Simulation summary

Compound	Symmetry	Case	Functional	Work function [eV]
L12 PtNi₃ (311) surface	-	6.5 Å thick film	HISS	4.6
TiIr₂ (100) surface	Cmmm	7.7 Å thick film	DFT-HSE06	4.8